r²SCAN run on RbKTc2Cl6 (Fm-3m) finished: ρ = 3.16 g/cm3, energy above the convex hull of competing phases = 257 meV per atom, atomization energy per atom = 3.44 eV atom⁻¹
r²SCAN run on MgFe₃As₂ (P4mm) finished: ρ = 6.25 g/cm3, energy above the convex hull of competing phases = 93 meV per atom, atomization energy per atom = 3.75 eV atom⁻¹, density of states at the Fermi level = 0.52 per eV per atom
r2SCAN+rVV10 run on GdBi₂O₄I (P4/mmm) finished: ρ = 8.62 g/cm3, energy above the convex hull of competing phases = -78 meV per atom, atomization energy per atom = 4.89 eV atom⁻¹
r2SCAN+U run on Cs7Ni2Cl11 (C2/m) finished: ρ = 3.63 g/cm3
PBE run on Pt₂Al (Fm-3m) finished: ρ = 14.03 g/cm3, energy above the convex hull of competing phases = 59 meV per atom, atomization energy per atom = 5.63 eV atom⁻¹, density of states at the Fermi level = 0.34 per eV per atom
r2SCAN+D4 run on CPNCl2 (P21/m) finished: ρ = 1.77 g/cm3, energy above the convex hull of competing phases = 486 meV per atom
r²SCAN run on MnCr2N2 (I4/mmm) finished: ρ = 6.06 g/cm3, energy above the convex hull of competing phases = 17 meV per atom, atomization energy per atom = 4.63 eV atom⁻¹, density of states at the Fermi level = 0.25 per eV per atom
r²SCAN run on LiBe(SO4)F (Cc) finished: ρ = 2.31 g/cm3, atomization energy per atom = 4.83 eV atom⁻¹